Computed values

TeS$_{2}$ (P2$_{1}$2$_{1}$2$_{1}$, orthorhombic) | HSE06+D3(BJ) | calculated energy gap 1.52 eV
Li$_{5}$K$_{7}$Sb$_{4}$O$_{16}$ (P2, monoclinic) | DFT (PBEsol) | ⟨d$_{NN}$⟩ (Li site, 2-fold coordination) 2.037 angstrom
AlCaBr$_{6}$ (Fm-3m, cubic) | DFT-LDA | atomic volume 35.5 Å3/atom
SnInCuSe$_{4}$ (Imma, orthorhombic) | DFT (PBEsol) | atomic volume 23.8 Å3/atom